First-principles data

titanium monosilicide (#62), bound O–vacancy pair, with the vacancy on the Si site,
functional: PBEsol on rescaled r2SCAN geometries
remark: not checked against measurements
common logarithm of the vacancy content per matrix atom that puts half of the O in O–vacancy complexes at 100 °C: -42.8
common logarithm of the vacancy content per matrix atom that puts half of the O in O–vacancy complexes at 400 °C: -23.8
common logarithm of the vacancy content per matrix atom that puts half of the O in O–vacancy complexes at 800 °C: -15.0

CoSi (P213), O trapped at a vacancy of Co
functional: r²SCAN
remark: not checked against measurements
common logarithm of the vacancy content per matrix atom that puts half of the O in O–vacancy complexes at 100 °C: -23.7
common logarithm of the vacancy content per matrix atom that puts half of the O in O–vacancy complexes at 400 °C: -13.4
common logarithm of the vacancy content per matrix atom that puts half of the O in O–vacancy complexes at 800 °C: -8.6

ScAl intermetallic (#221), bound O–vacancy pair, with the vacancy on the Al site,
functional: PBEsol on rescaled r2SCAN geometries
remark: not checked against measurements
common logarithm of the vacancy content per matrix atom that puts half of the O in O–vacancy complexes at 100 °C: -8.3
common logarithm of the vacancy content per matrix atom that puts half of the O in O–vacancy complexes at 400 °C: -4.8
common logarithm of the vacancy content per matrix atom that puts half of the O in O–vacancy complexes at 800 °C: -3.2

Ti2AlC (titanium aluminum carbide) (#194), bound O–vacancy pair, with the vacancy on the C site,
functional: PBEsol on rescaled r2SCAN geometries
remark: not checked against measurements
common logarithm of the vacancy content per matrix atom that puts half of the O in O–vacancy complexes at 100 °C: -41.5
common logarithm of the vacancy content per matrix atom that puts half of the O in O–vacancy complexes at 400 °C: -23.2
common logarithm of the vacancy content per matrix atom that puts half of the O in O–vacancy complexes at 800 °C: -14.7

cobalt metal (#194), O–vacancy complex, ferromagnetic phase
functional: RPBE
remark: not checked against measurements
common logarithm of the vacancy content per matrix atom that puts half of the O in O–vacancy complexes at 100 °C: -15.5
common logarithm of the vacancy content per matrix atom that puts half of the O in O–vacancy complexes at 400 °C: -9.0
common logarithm of the vacancy content per matrix atom that puts half of the O in O–vacancy complexes at 800 °C: -6.0

trinickel aluminide (#221), bound O–vacancy pair, with the vacancy on the Ni site,
functional: RPBE on rescaled r2SCAN geometries
remark: not checked against measurements; run without spin, though r2SCAN would give the crystal moments
common logarithm of the vacancy content per matrix atom that puts half of the O in O–vacancy complexes at 100 °C: -16.2
common logarithm of the vacancy content per matrix atom that puts half of the O in O–vacancy complexes at 400 °C: -9.3
common logarithm of the vacancy content per matrix atom that puts half of the O in O–vacancy complexes at 800 °C: -6.1

elemental tantalum (#229), O–vacancy complex
functional: PBEsol on rescaled r2SCAN geometries
remark: not checked against measurements
common logarithm of the vacancy content per matrix atom that puts half of the O in O–vacancy complexes at 100 °C: -14.2
common logarithm of the vacancy content per matrix atom that puts half of the O in O–vacancy complexes at 400 °C: -8.0
common logarithm of the vacancy content per matrix atom that puts half of the O in O–vacancy complexes at 800 °C: -5.1

gold dialuminide (#225), bound O–vacancy pair, with the vacancy on the Au site,
functional: RPBE on rescaled r2SCAN geometries
remark: not checked against measurements
common logarithm of the vacancy content per matrix atom that puts half of the O in O–vacancy complexes at 100 °C: -23.7
common logarithm of the vacancy content per matrix atom that puts half of the O in O–vacancy complexes at 400 °C: -13.3
common logarithm of the vacancy content per matrix atom that puts half of the O in O–vacancy complexes at 800 °C: -8.5

titanium diboride (#191), bound O–vacancy pair, with the vacancy on the Ti site,
functional: RPBE on rescaled r2SCAN geometries
remark: not checked against measurements
common logarithm of the vacancy content per matrix atom that puts half of the O in O–vacancy complexes at 100 °C: -28.9
common logarithm of the vacancy content per matrix atom that puts half of the O in O–vacancy complexes at 400 °C: -16.6
common logarithm of the vacancy content per matrix atom that puts half of the O in O–vacancy complexes at 800 °C: -10.9

rhodium aluminide (#221), bound O–vacancy pair, with the vacancy on the Rh site,
functional: r2SCAN+rVV10 on rescaled r2SCAN geometries
remark: not checked against measurements
common logarithm of the vacancy content per matrix atom that puts half of the O in O–vacancy complexes at 100 °C: -34.2
common logarithm of the vacancy content per matrix atom that puts half of the O in O–vacancy complexes at 400 °C: -19.2
common logarithm of the vacancy content per matrix atom that puts half of the O in O–vacancy complexes at 800 °C: -12.3

NiAl (Pm-3m), O trapped at a vacancy of Ni
functional: r²SCAN
remark: not checked against measurements
common logarithm of the vacancy content per matrix atom that puts half of the O in O–vacancy complexes at 100 °C: -20.5
common logarithm of the vacancy content per matrix atom that puts half of the O in O–vacancy complexes at 400 °C: -11.2
common logarithm of the vacancy content per matrix atom that puts half of the O in O–vacancy complexes at 800 °C: -6.8

Ni2Al3 intermetallic (#164), bound O–vacancy pair, with the vacancy on the Ni site,
functional: PBEsol on rescaled r2SCAN geometries
remark: not checked against measurements
common logarithm of the vacancy content per matrix atom that puts half of the O in O–vacancy complexes at 100 °C: -13.3
common logarithm of the vacancy content per matrix atom that puts half of the O in O–vacancy complexes at 400 °C: -7.5
common logarithm of the vacancy content per matrix atom that puts half of the O in O–vacancy complexes at 800 °C: -4.7

titanium(III) nitride (#225), bound O–vacancy pair, with the vacancy on the Ti site,
functional: r²SCAN
remark: not checked against measurements
common logarithm of the vacancy content per matrix atom that puts half of the O in O–vacancy complexes at 100 °C: -11.9
common logarithm of the vacancy content per matrix atom that puts half of the O in O–vacancy complexes at 400 °C: -7.1
common logarithm of the vacancy content per matrix atom that puts half of the O in O–vacancy complexes at 800 °C: -4.9

niobium trialuminide (#139), bound O–vacancy pair, with the vacancy on the Nb site,
functional: RPBE on rescaled r2SCAN geometries
remark: not checked against measurements
common logarithm of the vacancy content per matrix atom that puts half of the O in O–vacancy complexes at 100 °C: -25.6
common logarithm of the vacancy content per matrix atom that puts half of the O in O–vacancy complexes at 400 °C: -14.4
common logarithm of the vacancy content per matrix atom that puts half of the O in O–vacancy complexes at 800 °C: -9.3

Mo3Al intermetallic (#223), bound O–vacancy pair, with the vacancy on the Al site,
functional: r2SCAN+rVV10 on rescaled r2SCAN geometries
remark: not checked against measurements
common logarithm of the vacancy content per matrix atom that puts half of the O in O–vacancy complexes at 100 °C: -24.7
common logarithm of the vacancy content per matrix atom that puts half of the O in O–vacancy complexes at 400 °C: -13.8
common logarithm of the vacancy content per matrix atom that puts half of the O in O–vacancy complexes at 800 °C: -8.7

tantalum heminitride (#162), bound O–vacancy pair, with the vacancy on the Ta site,
functional: r²SCAN
remark: not checked against measurements
common logarithm of the vacancy content per matrix atom that puts half of the O in O–vacancy complexes at 100 °C: -21.5
common logarithm of the vacancy content per matrix atom that puts half of the O in O–vacancy complexes at 400 °C: -12.2
common logarithm of the vacancy content per matrix atom that puts half of the O in O–vacancy complexes at 800 °C: -7.9